Computed values

Crystal & Space group & System & Method & Result & experimental value \\
\hline
Ga$_2$In$_2$PSb$_3$ & P3m1 & under uniaxial strain of +1.6% in the [0001] direction & r²SCAN & lattice parameter along the a axis 4.347 Å; unit cell dimension c 14.70 Å; crystallographic density D$_x$ 5.286 g cm⁻³; mean distance to the closest neighbouring atom 2.664 Å; shortest In–X distance (X in the first shell) 2.583 Å; longest In bond length in the first coordination shell 2.831 Å & - \\
SrSeO$_4$ (strontium selenate) & I4$_1$/a & under biaxial strain of -1.5% in the (001) plane & r²SCAN & lattice parameter along the a axis 5.158 Å; unit cell dimension c 12.35 Å; crystallographic density D$_x$ 4.661 g cm⁻³; mean distance to the closest neighbouring atom 1.798 Å; shortest Se–X distance (X in the first shell) 1.644 Å; longest Se bond length in the first coordination shell 1.644 Å & unstrained SrSeO4 (orthorhombic): density 4.23 g/cm³ \\
CdMg3S4 & R3m & at 0.5 GPa & r²SCAN & lattice parameter along the a axis 4.031 Å; unit cell dimension c 39.50 Å; crystallographic density D$_x$ 2.810 g cm⁻³; mean distance to the closest neighbouring atom 2.453 Å; Mg-site bond length averaged over the 4 nearest neighbours 2.453 Å & - \\
ZnAgAuHf & Imm2 & - & r²SCAN & lattice parameter along the a axis 4.609 Å; b-axis lattice constant 4.611 Å; unit cell dimension c 6.517 Å; crystallographic density D$_x$ 13.16 g cm⁻³; mean distance to the closest neighbouring atom 2.822 Å; mean Hf–neighbor distance (8 nearest neighbors) 2.823 Å & - \\